Computed values

MnRu4Ir (space group Pm) by DFT (PBEsol) → mean distance from Ir to its 12 nearest neighbours 2.663 Å, mean distance from Ru to its 12 nearest neighbours 2.650 Å
Fe5GaIr5Ni (space group P1, No. 1) by DFT (PBEsol) (remark: not the ground state) → mean distance from Ir to its 12 nearest neighbours 2.613 Å
Nb4Mo8Ir3Rh (space group Cm) by DFT (r2SCAN) → mean distance from Ir to its 12 nearest neighbours 2.810 Å, mean distance from Rh to its 12 nearest neighbours 2.812 Å
Ru2IrRhCo5Pt (space group Cm) by DFT (PBEsol) → mean distance from Ir to its 12 nearest neighbours 2.593 Å, mean distance from Rh to its 12 nearest neighbours 2.590 Å
CrIr4Ru (space group Amm2, No. 38) by DFT (r2SCAN) → mean distance from Ir to its 12 nearest neighbours 2.687 Å
Co6Cu2IrRu6 (space group Cm, No. 8) by DFT (PBEsol) (remark: not the ground state) → mean distance from Ir to its 12 nearest neighbours 2.591 Å, mean distance from Cu to its 12 nearest neighbours 2.597 Å
Co3Ir5Rh (space group Imm2, No. 44) by DFT (PBEsol) (remark: doubtful) → mean distance from Ir to its 12 nearest neighbours 2.629 Å